Calculated properties

r2SCAN gives intermetallic Mg4Au3Sn (space group No. 166) a volumetric mass density of 8.964 g/cm³, a mean nearest-neighbour distance of 2.802 Å, a lattice parameter a of 4.710 Å, a length of lattice vector c of 23.34 Å and a mean bond length between the Sn site and its 14 nearest neighbours of 3.128 Å.